* OH-terminated α-cristobalite SiO2(101) with 4.9 single Si-OH groups per nm², band of the O-H stretch of weakly hydrogen-bonded OH bonded to Si (the lower in wavenumber of 2 such; 2 modes per cell) at the reacting site before the step Mo(CO)6 → Mo(CO)5* + CO, cell area 1.6 nm²: GGA-PBEsol (remark: such values missed their lab check in r2SCAN+rVV10) intensity-weighted average harmonic wavenumber 3492 cm⁻¹